According to HSE06, In4Ga2N3As3 [P3m1, trigonal] ((0001) biaxial strain, ε = +0.75%) has a computed band gap of 0.00 eV.